Calculated properties

According to DFT-r2SCAN, titanium substituting for zirconium in ZrRu3C (No. 221) (1 out of 8) has a substitution energy of 0.65 eV. According to HISS, the (11-20) surface of ilmenite NiTiO3 (R-3) (10.0 Å film) (remark: not the ground state; doubtful: it includes the strain energy of another functional's geometry) has a surface energy of 1.55 J/m². At the PET-OMat-S (machine-learned potential) level, a Sc3ZnGa3Ge2(10-10) slab (No. 189) (d_slab = 5.9 Å) shows a surface energy of 0.93 J/m². At the DFT-PBEsol level, a neutral C interstitial in RuCoAl2 (Pmm2) (24-atom cell, from the pure elements) shows a formation energy of 1.81 eV.